Calculated properties

transition-state theory on rev-vdW-DF2//r²SCAN+rVV10 (no better than guessing on published processes) predicts that the initial uptake of tetrakis(dimethylamido)titanium with no inhibitor on native copper oxide, modeled as Cu2O(100) with 5.6 bridging OH groups per nm², versus amorphous SiO2 with 4.1 OH groups per nm² (precursor partial pressure 10 Pa) (remark: this method missed its lab check on sticking probabilities; first steps on ideal surfaces, not a film's selectivity; one patch of a glass that a learned potential made; the slab has a lower form; this approach missed its lab check on selectivity; uptake on SiO2 may be too high) has a log₁₀(r(oxidised Cu)/r(SiO2)), T = 150 °C of -0.8, a log₁₀(r(oxidised Cu)/r(SiO2)), T = 250 °C of -1.7 and a log₁₀(r(oxidised Cu)/r(SiO2)), T = 350 °C of -1.3.